Computed values

Calculations on splitting of surface-bound Ir(CH2CH)(C2H4)(acac) into Ir(CH2CH)(C2H4)* and acac* at Ir(100) (acac: acetylacetonate) with harmonic transition-state theory on optB88-vdW//rev-vdW-DF2 (remark: the same calculation in rev-vdW-DF2 missed its lab check on barriers; the saddle has no imaginary mode on a rigid slab; the barrier may be too low, as DFT didn't follow the whole path) yield a log10 of the forward rate constant in s⁻¹ (200 °C) of 4.8, a log10 of the forward rate constant in s⁻¹ (300 °C) of 6.1, a log10 of the forward rate constant in s⁻¹ (400 °C) of 7.0 and a log10 of the backward rate constant in s⁻¹ (300 °C, per site at unit coverages) of 2.6.